{"formula": "Y2FeCrO6", "sg": "P21/c", "xc": "DFT (r2SCAN)", "remark": "without scattering by spins", "lattice contribution to the thermal conductivity along a at 300 K (Boltzmann transport, r2SCAN functional) [W/(m·K)]": 5.83, "κ_L along b at 300 K (r2SCAN, phonon BTE) [W/(m·K)]": 5.93, "lattice thermal conductivity along the c axis at 300 K (BTE, r2SCAN) [W/(m·K)]": 6.43, "directionally averaged lattice thermal conductivity κ_l at 300 K for a monoisotopic composition (Peierls–Boltzmann equation, r2SCAN) [W/(m·K)]": 6.03, "phonon thermal conductivity κ_ph in the direction where it is highest, from the Boltzmann equation with r2SCAN at 300 K [W/(m·K)]": 6.45}
{"formula": "kesterite-type Ag₂ZnGeS₄", "xc": "DFT (r2SCAN)", "lattice contribution to the thermal conductivity along a at 300 K (Boltzmann transport, r2SCAN functional) [W/(m·K)]": 0.77, "κ_L along b at 300 K (r2SCAN, phonon BTE) [W/(m·K)]": 0.77, "lattice thermal conductivity along the c axis at 300 K (BTE, r2SCAN) [W/(m·K)]": 0.63, "mean free path above which phonons carry half of the heat at 300 K (Boltzmann transport, r²SCAN) [nm]": 7.0, "directionally averaged lattice thermal conductivity κ_l at 300 K for a monoisotopic composition (Peierls–Boltzmann equation, r2SCAN) [W/(m·K)]": 0.73, "four-phonon contribution to the total scattering rate of heat-carrying phonons at 300 K (BTE, r2SCAN) [%]": 33.3}
{"formula": "NaInO2", "sg": "R-3m", "xc": "DFT (r2SCAN)", "lattice contribution to the thermal conductivity along a at 300 K (Boltzmann transport, r2SCAN functional) [W/(m·K)]": 14.12, "κ_L along b at 300 K (r2SCAN, phonon BTE) [W/(m·K)]": 14.12, "lattice thermal conductivity along the c axis at 300 K (BTE, r2SCAN) [W/(m·K)]": 5.37, "mean free path above which phonons carry half of the heat at 300 K (Boltzmann transport, r²SCAN) [nm]": 29.7, "directionally averaged lattice thermal conductivity κ_l at 300 K for a monoisotopic composition (Peierls–Boltzmann equation, r2SCAN) [W/(m·K)]": 11.21, "four-phonon contribution to the total scattering rate of heat-carrying phonons at 300 K (BTE, r2SCAN) [%]": 7.4}
{"formula": "NdYCl₃ (neodymium yttrium chloride)", "sg": "C2/m, #12", "xc": "r²SCAN+rVV10", "lattice contribution to the thermal conductivity along a at 300 K (Boltzmann transport, r2SCAN functional) [W/(m·K)]": 2.25, "κ_L along b at 300 K (r2SCAN, phonon BTE) [W/(m·K)]": 6.41, "lattice thermal conductivity along the c axis at 300 K (BTE, r2SCAN) [W/(m·K)]": 2.31, "mean free path above which phonons carry half of the heat at 300 K (Boltzmann transport, r²SCAN) [nm]": 29.4, "directionally averaged lattice thermal conductivity κ_l at 300 K for a monoisotopic composition (Peierls–Boltzmann equation, r2SCAN) [W/(m·K)]": 3.99, "four-phonon contribution to the total scattering rate of heat-carrying phonons at 300 K (BTE, r2SCAN) [%]": 6.3}
{"formula": "BaYCuS3", "sg": "Cmcm", "xc": "DFT (r2SCAN)", "lattice contribution to the thermal conductivity along a at 300 K (Boltzmann transport, r2SCAN functional) [W/(m·K)]": 3.49, "κ_L along b at 300 K (r2SCAN, phonon BTE) [W/(m·K)]": 1.71, "lattice thermal conductivity along the c axis at 300 K (BTE, r2SCAN) [W/(m·K)]": 2.23, "mean free path above which phonons carry half of the heat at 300 K (Boltzmann transport, r²SCAN) [nm]": 15.2, "directionally averaged lattice thermal conductivity κ_l at 300 K for a monoisotopic composition (Peierls–Boltzmann equation, r2SCAN) [W/(m·K)]": 2.49, "four-phonon contribution to the total scattering rate of heat-carrying phonons at 300 K (BTE, r2SCAN) [%]": 14.5}
{"formula": "CuIn₃P₂Te₂", "sg": "P4̄m2, #115", "xc": "DFT (r2SCAN)", "lattice contribution to the thermal conductivity along a at 300 K (Boltzmann transport, r2SCAN functional) [W/(m·K)]": 12.97, "κ_L along b at 300 K (r2SCAN, phonon BTE) [W/(m·K)]": 12.97, "lattice thermal conductivity along the c axis at 300 K (BTE, r2SCAN) [W/(m·K)]": 7.76, "mean free path above which phonons carry half of the heat at 300 K (Boltzmann transport, r²SCAN) [nm]": 115.2, "directionally averaged lattice thermal conductivity κ_l at 300 K for a monoisotopic composition (Peierls–Boltzmann equation, r2SCAN) [W/(m·K)]": 11.39, "four-phonon contribution to the total scattering rate of heat-carrying phonons at 300 K (BTE, r2SCAN) [%]": 18.8}
{"formula": "LiScS₂ (lithium scandium sulfide)", "sg": "R3̄m, #166", "xc": "DFT (r2SCAN)", "lattice contribution to the thermal conductivity along a at 300 K (Boltzmann transport, r2SCAN functional) [W/(m·K)]": 6.84, "κ_L along b at 300 K (r2SCAN, phonon BTE) [W/(m·K)]": 6.84, "lattice thermal conductivity along the c axis at 300 K (BTE, r2SCAN) [W/(m·K)]": 2.46, "mean free path above which phonons carry half of the heat at 300 K (Boltzmann transport, r²SCAN) [nm]": 14.3, "directionally averaged lattice thermal conductivity κ_l at 300 K for a monoisotopic composition (Peierls–Boltzmann equation, r2SCAN) [W/(m·K)]": 5.41, "four-phonon contribution to the total scattering rate of heat-carrying phonons at 300 K (BTE, r2SCAN) [%]": 18.0}
{"formula": "ZrIrBi intermetallic", "sg": "F4̄3m, #216", "xc": "DFT (r2SCAN)", "lattice contribution to the thermal conductivity along a at 300 K (Boltzmann transport, r2SCAN functional) [W/(m·K)]": 12.53, "κ_L along b at 300 K (r2SCAN, phonon BTE) [W/(m·K)]": 12.53, "lattice thermal conductivity along the c axis at 300 K (BTE, r2SCAN) [W/(m·K)]": 12.53, "mean free path above which phonons carry half of the heat at 300 K (Boltzmann transport, r²SCAN) [nm]": 71.7, "directionally averaged lattice thermal conductivity κ_l at 300 K for a monoisotopic composition (Peierls–Boltzmann equation, r2SCAN) [W/(m·K)]": 12.65, "four-phonon contribution to the total scattering rate of heat-carrying phonons at 300 K (BTE, r2SCAN) [%]": 3.9}